zinc blende GeSi, Bi_Si center, ordered model, q = +1, n_def = 1×10²⁰ cm⁻³, T = 300 K, BTE-RTA without phonon-carrier scattering
functional: PBEsol (partly with r2SCAN force constants) + T-matrix and Boltzmann transport
remark: the same calculation in r2SCAN missed its lab check on dopants that give free carriers; from a small supercell, whose images affect the defect strongly; the real, disordered material conducts heat much less well
phonon frequency at 50% thermal conductivity accumulation: 2.3 THz
MFP at the 50% point of the phonon thermal conductivity accumulation function: 110 nm

zinc blende GaAs in F-43m, Cr_Ga center, defect charge -1, spin moment 4 μB, concentration 1·10²⁰ cm⁻³, RTA solution at T = 300 K, neglecting scattering by free electrons and holes
functional: r2SCAN + T-matrix and Boltzmann transport
remark: this method missed its lab check on dopants that give free carriers; the defect's scattering is probably a little low; leaves out scattering by the defect's spin or reorientation; rough, as its electronic state depends on the k-points; sensitive to a small gap between the defect's levels
phonon frequency at 50% thermal conductivity accumulation: 2.7 THz
MFP at the 50% point of the phonon thermal conductivity accumulation function: 49 nm

alpha-Al2O3, Au_Al center, BTE-RTA, T = 300 K, q = +2, n_def = 1e20 cm⁻³, carrier-phonon scattering not included
functional: r2SCAN + T-matrix and Boltzmann transport
remark: this method missed its lab check on dopants that give free carriers; the defect's scattering is probably a little low; may not be converged in the phonon mesh
phonon frequency at 50% thermal conductivity accumulation: 4.8 THz
MFP at the 50% point of the phonon thermal conductivity accumulation function: 28 nm

ZnInGaO4 in R3m, Sc_Ga center, ordered structure, neutral defects at 1 × 10²⁰ cm⁻³, 300 K, RTA
functional: PBEsol (partly with r2SCAN force constants) + T-matrix and Boltzmann transport
remark: the same calculation in r2SCAN missed its lab check; the real, disordered material conducts heat much less well
phonon frequency at 50% thermal conductivity accumulation: 1.7 THz
MFP at the 50% point of the phonon thermal conductivity accumulation function: 170 nm

C in Fd-3m, interstitial Cu, charge +1, no free-carrier scattering, 1e20 defects/cm³, 300 K, relaxation-time approximation
functional: PBEsol (partly with r2SCAN force constants) + T-matrix and Boltzmann transport
remark: the same calculation in r2SCAN missed its lab check on dopants that give free carriers; may not be converged in the phonon mesh; from a small supercell, whose images affect the defect strongly; rough, as a distortion around the defect is nearly unstable
phonon frequency at 50% thermal conductivity accumulation: 11 THz
MFP at the 50% point of the phonon thermal conductivity accumulation function: 97 nm

wurtzite ZnO, C_O center, defect conc. 1E20/cm³, zero charge, 2 unpaired e⁻, temp. 300 K, relaxation-time approx.
functional: r2SCAN + T-matrix and Boltzmann transport
remark: this method missed its lab check; leaves out scattering by the defect's spin or reorientation; the change in the bonds probably reaches beyond the atoms calculated
phonon frequency at 50% thermal conductivity accumulation: 2.3 THz
MFP at the 50% point of the phonon thermal conductivity accumulation function: 67 nm

diamond cubic Si in Fd-3m, B_Si center, BTE-RTA, T = 300 K, q = -1, n_def = 1e20 cm⁻³, carrier-phonon scattering not included
functional: r2SCAN + T-matrix and Boltzmann transport
remark: this method missed its lab check on dopants that give free carriers
phonon frequency at 50% thermal conductivity accumulation: 2.3 THz
MFP at the 50% point of the phonon thermal conductivity accumulation function: 920 nm

MgO in Fm-3m, RTA solution of the Boltzmann transport equation at 300 K
functional: PBEsol (partly with r2SCAN force constants) + Boltzmann transport (3- and 4-phonon and isotope scattering)
phonon frequency at 10% thermal conductivity accumulation: 1.2 THz
phonon frequency at 50% thermal conductivity accumulation: 6.5 THz
phonon frequency at 90% thermal conductivity accumulation: 12 THz

4H-SiC in P63mc, interstitial Fe, 4H polytype, charge -2, no free-carrier scattering, 1e20 defects/cm³, 300 K, relaxation-time approximation
functional: r2SCAN + T-matrix and Boltzmann transport
remark: this method missed its lab check on dopants that give free carriers; the defect's scattering is probably a little low
phonon frequency at 50% thermal conductivity accumulation: 2.6 THz
MFP at the 50% point of the phonon thermal conductivity accumulation function: 1400 nm

zinc-blende AlP in F-43m, As on P's site, neutral, 1e20 defects/cm³, 300 K, relaxation-time approximation
functional: PBEsol (partly with r2SCAN force constants) + T-matrix and Boltzmann transport
remark: the same calculation in r2SCAN missed its lab check
phonon frequency at 50% thermal conductivity accumulation: 2.2 THz
MFP at the 50% point of the phonon thermal conductivity accumulation function: 220 nm

c-BN, Si_i center, 1e20 neutral defects per cm³ at 300 K, in the relaxation time approximation
functional: r2SCAN + T-matrix and Boltzmann transport
remark: this method missed its lab check
phonon frequency at 50% thermal conductivity accumulation: 8.5 THz
MFP at the 50% point of the phonon thermal conductivity accumulation function: 92 nm

β-Si3N4, As_Si center, BTE-RTA, T = 300 K, q = +1, n_def = 1e20 cm⁻³, carrier-phonon scattering not included
functional: PBEsol (partly with r2SCAN force constants) + T-matrix and Boltzmann transport
remark: the same calculation in r2SCAN missed its lab check on dopants that give free carriers; the defect's scattering is probably a little low; this method makes the pure crystal's conductivity far too high
phonon frequency at 50% thermal conductivity accumulation: 3.6 THz
MFP at the 50% point of the phonon thermal conductivity accumulation function: 250 nm

corundum-type Ga2O3, Sb_Ga center, BTE-RTA, T = 300 K, q = +2, n_def = 1e20 cm⁻³, carrier-phonon scattering not included
functional: HSE06 (partly with r2SCAN force constants) + T-matrix and Boltzmann transport
remark: the same calculation in r2SCAN missed its lab check on dopants that give free carriers; the defect's scattering is probably a little low
phonon frequency at 50% thermal conductivity accumulation: 2.5 THz
MFP at the 50% point of the phonon thermal conductivity accumulation function: 60 nm

cubic InP in F-43m, Cu_In center, BTE-RTA, T = 300 K, q = -2, n_def = 1e20 cm⁻³, carrier-phonon scattering not included
functional: PBEsol (partly with r2SCAN force constants) + T-matrix and Boltzmann transport
remark: the same calculation in r2SCAN missed its lab check on dopants that give free carriers; the defect's scattering is probably a little low; the change in the bonds probably reaches beyond the atoms calculated
phonon frequency at 50% thermal conductivity accumulation: 1.3 THz
MFP at the 50% point of the phonon thermal conductivity accumulation function: 550 nm

zinc blende AlAs in F-43m, O_As center, charge state -1, off-center O, free-carrier scattering neglected, defect concentration 1×10²⁰ cm⁻³, 300 K, RTA
functional: r2SCAN + T-matrix and Boltzmann transport
remark: this method missed its lab check on dopants that give free carriers; the defect's scattering is probably a little low
phonon frequency at 50% thermal conductivity accumulation: 1.5 THz
MFP at the 50% point of the phonon thermal conductivity accumulation function: 270 nm

cubic BAs, Be_B center, BTE-RTA, T = 300 K, q = -1, n_def = 1e20 cm⁻³, carrier-phonon scattering not included
functional: HSE06 (partly with r2SCAN force constants) + T-matrix and Boltzmann transport
remark: the same calculation in r2SCAN missed its lab check on dopants that give free carriers
phonon frequency at 50% thermal conductivity accumulation: 4.3 THz
MFP at the 50% point of the phonon thermal conductivity accumulation function: 330 nm